{"compound": "tetragonal VPd2Au", "space_group": "P4/mmm, tetragonal", "system": "-0.75% axial strain in the [100] direction", "method": "HISS+SOC", "calculated energy band gap [eV]": 0.00}
{"compound": "tetragonal AuAlSnS4", "space_group": "I-4, tetragonal", "method": "HISS", "calculated energy band gap [eV]": 2.71}
{"compound": "KClF", "space_group": "I4/mmm", "method": "r2SCAN meta-GGA", "calculated energy band gap [eV]": 3.16}
{"compound": "tetragonal BeAg2Br4", "space_group": "I-42m, tetragonal", "method": "HSE06 hybrid DFT", "calculated energy band gap [eV]": 3.84}